Crystal; Symmetry; Theory; Result
Pd-Au compound Pd5Au; P4/mmm; PET-OMat-S (machine-learned potential); "Hill shear modulus 36.16 GPa; polycrystalline Young's modulus (Hill) 100.7 GPa; elastic tensor component C11 223.3 GPa; elastic tensor component C12 101.7 GPa; elastic tensor component C13 145.5 GPa; elastic tensor component C33 177.1 GPa"
In3AlP2Sb2; Cmm2; DFT (LDA); E_form -0.2 eV/atom